NaLiI6O16 (P-4) | DFT-PBE (remark: doubtful: the cell and its end members may not have kept one structure) | NaI₃O₈–LiI₃O₈ mixing energy (P-4 endmembers as reference): 2.289 meV per atom